Simulation summary

Tl₂GeClBr₅ (I4mm) by SCAN (remark: doubtful: it includes the strain energy of another functional's geometry) → formation energy -0.9 eV per atom
InPd₂Ce (Fm3̄m) by SevenNet-0 (machine-learned potential) → formation energy -0.7 eV per atom